{"formula": "c-boron nitride", "case": "B vacancy, charge 0, spin 3/2, about Td symmetry, nucleus: B with 4 N at 1.56 Å, 3.85 Å from the atom with the most spin, mean of 12 alike", "xc": "r2SCAN on HSE06 geometries", "e²qQ/h for ¹¹B [MHz]": -0.04, "spin-up minus spin-down electron count in the atom's Voronoi cell [electrons]": 0.004}